Calculated properties

TiNb4C4 (titanium niobium carbide) in No. 87, Nb_Ti^0 center, 36-atom cell, μ_i = μ_i(pure element)
functional: HSE06
remark: doubtful: it includes the strain energy of another functional's geometry
E_f: 0.61 eV

intermetallic Ni7In3 in No. 12, (0 1 0) facet, d_slab = 3.8 Å
functional: PBEsol
specific surface energy: 1.66 J/m²